[hybrid DFT (HSE06)] silicon-I, zinc–chromium defect pair (Zn_{Si}–Cr_{i}), charge -1, spin 5/2, about C3v symmetry, nucleus: Si with 4 Si at 2.36 Å, 4.53 Å from the atom with the most spin, mean of 3 alike (remark: the isotropic part lacks core polarization): principal ²⁹Si hyperfine value (smallest in size) = -3.16 MHz, principal ²⁹Si hyperfine value (middle in size) = -3.33 MHz, principal ²⁹Si hyperfine value (largest in size) = -3.77 MHz